Calculated properties

ωB97X-D3(BJ) run on first-order saddle point for formation of WOCl₃ and HCl from WOCl₄ and atomic H via gas-phase abstraction, on the doublet potential energy surface finished: breaking W–Cl bond length = 2.28 Å, Mayer bond order of the breaking W–Cl bond = 1.07, length of the developing hydrogen–chlorine bond = 2.28 Å, Mayer bond order between the bond-forming H and Cl atoms = 0.07
ωB97X-D3(BJ) run on gaseous MnH(CO)4, name: tetracarbonylhydridomanganese finished: r(Mn-H) = 1.577 Å, min. Mn-C distance (centre to ligand) = 1.797 Å, center-to-ligand d_max(Mn–C) = 1.854 Å, min ∠C-Mn-C = 90 °, max. bond angle C-Mn-C = 161 °, smallest C–Mn–H bond angle = 80 °
r²SCAN run on junction of two C11b MoSi₂(110) leads separated by 7 atomic planes of N-terminated NaCl-type TiN(111), layers given from bottom to top, coincidence supercell of 3:7:3 surface cells, strain ≤ 0.8%, close-packed directions rotated by 19° then 19° from one crystal to the next (remark: this method missed its lab check; an idealized interface) finished: work of adhesion between the TiN and the upper MoSi₂ = 2.42 J m⁻²
r2SCAN+rVV10 run on pristine Ru(0001), surface Ru atom (bonded to 9 Ru, and to Si and I of the adsorbate; 0.1 Å above the adsorbate-free surface's top heavy atom) beside reacted SiH2I2 (split into Si (on Ru), 2 × H (on Ru) and 2 × I (on Ru)), 0.99 nm⁻² coverage (remark: other products may be lower) finished: Ru-Ru bond length (min) = 2.63 Å, maximum bond distance r_max(Ru–Ru) = 2.82 Å, bond length between surface Ru and adsorbate Si = 2.45 Å, bond length between surface Ru and adsorbate I = 2.74 Å